DFT results

When CH3CH2CHCH2 adsorbed on Ir(111) is calculated with rev-vdW-DF2, the nearest surface Ir distance from adsorbate C is 2.14 angstrom and the length of the longest C-C bond within the adsorbed species is 1.53 angstrom.